At the DFT (LDA) level, Na2InSbI6 (space group R3) (remark: doubtful: it includes the strain energy of another functional's geometry) shows a formation energy of -1.0 eV/atom.
According to DFT-r2SCAN, In2Ga3Sb2As3 (space group Imm2) has a formation energy of -0.3 eV/atom.
At the DFT (LDA) level, Zn3Cd2HgTe6 (space group P3m1) (remark: doubtful: it includes the strain energy of another functional's geometry) shows a formation energy of -0.3 eV/atom.
According to WC, Y2SeS2 (space group C2/m) (remark: doubtful: it includes the strain energy of another functional's geometry) has a formation energy of -2.1 eV/atom.
At the DFT-r2SCAN level, YZnGa2 (space group P4/mmm) shows a formation energy of -0.5 eV/atom.
According to vdW-DF, Pt4Ni6LiAu (space group I4/mmm) (remark: doubtful: it includes the strain energy of another functional's geometry) has a formation energy of 0.0 eV/atom.
At the DFT-PBEsol level, Y2S (space group P4/nmm) shows a formation energy of -1.4 eV/atom.
At the SCAN+rVV10 level, ordered Rb1.5K0.5S (space group P-4m2) shows a formation energy of -1.3 eV/atom.
At the r²SCAN+SOC level, W2N (space group Pnnm) shows a formation energy of 0.0 eV/atom. In the lab, W2N (Fm-3m) shows a formation enthalpy of -71 kJ/mol, or -0.245 eV/atom (298 K).
According to N12, RaB2H6 (space group R3m) (remark: doubtful: it includes the strain energy of another functional's geometry) has a formation energy of -0.3 eV/atom.
At the r²SCAN+D4 level, bismuthinite (Bi2S3) (space group Pnma) (remark: doubtful: it includes the strain energy of another functional's geometry) shows a formation energy of -0.5 eV/atom. In experiments on it, the formation enthalpy is -34.2 kcal/mol (298 K).
At the r²SCAN+SOC level, Mg2Cd2HgTe5 (space group R3m) (remark: doubtful: it includes the strain energy of another functional's geometry) shows a formation energy of -0.7 eV/atom.
According to DFT-PBEsol, HfZr2Au3Ag3Zn3 (space group Imm2) has a formation energy of -0.3 eV/atom.
According to DFT-PBEsol, TeSeO4 (space group Pmc21) (remark: doubtful: it includes the strain energy of another functional's geometry) has a formation energy of -0.8 eV/atom.
According to PET-OMAD-S+D3(BJ) (machine-learned potential), CsSnCl3 (space group Pnma) has a formation energy of -1.6 eV/atom.
At the BLYP level, ZrS (space group P-62m) shows a formation energy of -1.4 eV/atom.
At the rev-vdW-DF2 level, Ti3S5Se (space group Cm) (remark: doubtful: it includes the strain energy of another functional's geometry) shows a formation energy of -1.5 eV/atom.
At the SCAN+rVV10 level, AgInZrSe3 (space group P21/m) shows a formation energy of -0.9 eV/atom.
According to DFT-PBEsol, Sn4Ge7Pb (space group P3m1) has a formation energy of 0.1 eV/atom.
At the PET-OMat-S (machine-learned potential) level, AlB3N3P (space group Cm) shows a formation energy of -0.7 eV/atom.
At the WC level, AgPdO2 (space group Pmmm) shows a formation energy of -0.3 eV/atom.
At the SOGGA level, HgMg4SSe4 (space group R3m) shows a formation energy of -1.0 eV/atom.
According to PET-MAD-S 1.6 (machine-learned potential), Ag4Au2TaNbSe8 (space group P-4m2) has a formation energy of -0.5 eV/atom.
At the DFT-r2SCAN level, Sc2Al2AsS3 (space group Imm2) shows a formation energy of -1.2 eV/atom.
At the PET-MAD-S 1.6 (machine-learned potential) level, SrGeTe2 (space group R-3m) shows a formation energy of -1.0 eV/atom.
At the DFT-PBEsol level, ZrTiMo (space group P3m1) shows a formation energy of 0.0 eV/atom.
According to r²SCAN+D3(BJ), AlAu3 (space group Pm-3m) has a formation energy of -0.2 eV/atom.
At the MACE-MPA-0 (machine-learned potential) level, Zr6AlN (space group R-3) shows a formation energy of -0.5 eV/atom.
According to BEEF-vdW, Mg4Ga4PN3 (space group I4mm) has a formation energy of -0.3 eV/atom.
At the PET-OMat-S (machine-learned potential) level, Ti2WAl9 (space group Fmmm) shows a formation energy of -0.3 eV/atom.
At the DFT-HSE06 level, LuIr2Al3 (space group P6/mmm) (remark: doubtful: it includes the strain energy of another functional's geometry) shows a formation energy of -0.9 eV/atom.
At the PET-MAD-S 1.6 (machine-learned potential) level, ordered Cs0.75K0.25Au (space group Pm-3m) shows a formation energy of -0.3 eV/atom.